DFT results

Compound & System & Functional & Remark & Result \\
\hline
amorphous SiO2 with 4.1 × 10¹⁴ F atoms/cm² & etch step (*O)2SiF2 + HF(g) → (*O)SiF3 + *OH (HF breaking the Si-O back bond; once the site has reacted with 1 HF), at the Si atom initially bonded to two F (1.56, 1.57 Å) and two O (1.60, 1.60 Å), 1.60 Å bond cleaved, 1.45 nm² surface cell & transition-state theory on r2SCAN+rVV10 & this method missed its lab check on barriers; one patch of a glass that a learned potential made; one site of one small amorphous model; the surface is metastable, as it has a lower form & log10 of the rate of crossing the barrier in s⁻¹ (from the gas at 1 Torr, per free site, 25 °C) -8.5; log10 of the rate of crossing the barrier in s⁻¹ (from the gas at 1 Torr, per free site, 250 °C) -4.0; log10 of the rate of crossing the barrier in s⁻¹ (from the gas at 1 Torr, per free site, 600 °C) -1.6; log10 of the rate constant of crossing the barrier in s⁻¹ (from the adsorbed state, 25 °C) -5.2; log10 of the rate constant of crossing the barrier in s⁻¹ (from the adsorbed state, 250 °C) 2.1; log10 of the rate constant of crossing the barrier in s⁻¹ (from the adsorbed state, 600 °C) 6.0 \\
Ga2O3 (amorphous) & Ga atom (neighbours O at 1.83, 1.85, 1.90, 1.99 and 2.08 Å; nearest metal Ga at 2.69 Å; 4.86 Å from the defect) at an O vacancy holding one H (charge 0; as H on metal; the missing O was bonded to 3 Ga; nearest metals Ga at 1.9 Å, Ga at 2.1 Å, Ga at 2.1 Å, Ga at 3.1 Å and Ga at 3.6 Å) & r²SCAN & a learned potential made the glass; this form is never the stable one in HSE06 & net s spin on the atom (in its PAW sphere) 0.007 electrons; net p spin on the atom (in its PAW sphere) 0.005 electrons; net d spin on the atom (in its PAW sphere) 0.001 electrons \\
m-ZrO2 & Ga_Zr–Hf_Zr complex, charge 0, spin 1/2, about C1 symmetry, nucleus: Zr with 7 O at 2.03 to 2.28 Å, 2.28 Å from the atom with the most spin & DD-PBE0 on HSE06 geometries & a lower, rearranged state exists; the sign means little, as η is near 1 & quadrupole coupling eQVzz/h of ⁹¹Zr -27.2 MHz \\
Si(111), with one H on each top Si atom, then modified (added HF: 1.7 per nm²) & recoil ejection of Si from the surface, kick along the outward normal to the Si atom and not to its ligands, which has 1 Si-Si, 2 Si-F and 1 Si-H bonds to the surface or its ligands and lies 0.65 Å below the highest atom, 1.15 nm² cell at 0 K & PBEsol on r2SCAN geometries & the same calculation in r2SCAN missed its lab check on differences between elements' cohesive energies & frozen-atom removal energy (to take neutral Si far away with every atom frozen) 15.14 eV \\